## Sc₂AlGa (P4/mmm, no. 123)
SG4 results
formation energy: -0.5 eV per atom

## MgZn₃S₄ (P4̄3m, no. 215)
vdW-DF3-opt2 results
formation energy: -1.1 eV per atom

## AuAg2Zn (P4/mmm)
PET-OMAD-S (machine-learned potential) results
formation energy: -0.1 eV per atom

## Sr₂IrH₅ (I4mm, no. 107)
hybrid DFT (HSE06) results
formation energy: -0.7 eV per atom

## La₂Pd₂PAsO₂ (P4mm, no. 99)
hybrid DFT (HSE06) results
formation energy: -2.0 eV per atom

## SrAl₄ (I4/mmm, no. 139)
TPSS results
remark: doubtful: it includes the strain energy of another functional's geometry
formation energy: -0.2 eV per atom

## Cu₂SiO₃ (Imm2, no. 44)
DFT (r2SCAN) results
formation energy: -1.5 eV per atom

## Na₂SnCl₅F (Cm, no. 8)
SevenNet-0 (machine-learned potential) results
formation energy: -1.6 eV per atom

## Y2Pd4SnSi3 (Amm2)
DFT (r2SCAN) results
formation energy: -0.9 eV per atom

## CsRb₃Pt₂H₄ (Amm2, no. 38)
DFT (PBEsol) results
formation energy: -0.3 eV per atom

## In₆NPSb₄ (Pmm2, no. 25)
PET-OMat-S (machine-learned potential) results
formation energy: 0.0 eV per atom

## Cs3RbTe2 (P-4m2)
PET-OMAD-S (machine-learned potential) results
formation energy: -1.0 eV per atom

## InGa₂AlAs₄ (R3m, no. 160)
DFT (PBEsol) results
formation energy: -0.3 eV per atom

## Ag₂CdSiTe₄ (I4̄2m, no. 121)
DFT (PBEsol) results
formation energy: -0.1 eV per atom

## GaP (P6₃/mmc, no. 194)
DFT-LDA results
formation energy: 0.0 eV per atom
measured: GaP (zincblende, F-43m): formation enthalpy -100.2 kJ/mol (298 K)

## BaAsH (R3m, no. 160)
DFT (r2SCAN) results
formation energy: -0.9 eV per atom

## InGaS₂Se (Cm, no. 8)
DFT (r2SCAN) results
formation energy: -0.7 eV per atom

## Ag₂TiSeTe₂ (Cmc2₁, no. 36)
DFT (PBEsol) results
formation energy: -0.3 eV per atom

## B₅N₂PAs₂ (R3m, no. 160)
PET-OMAD-S (machine-learned potential) results
formation energy: -0.1 eV per atom

## PtPdSi (F4̄3m, no. 216)
DFT (r2SCAN) results
formation energy: -0.7 eV per atom

## Pt2Cu3 (C2/m)
DFT-LDA results
formation energy: -0.1 eV per atom

## Al4PAsSb2 (Pmm2)
DFT (r2SCAN) results
formation energy: -0.4 eV per atom

## Y₄As₃N (Pm3̄m, no. 221)
hybrid DFT (HSE06) results
formation energy: -1.5 eV per atom

## Sc₂In₂Ga₃N₇ (R3m, no. 160)
r2SCAN+D3(BJ)-ATM results
formation energy: -0.7 eV per atom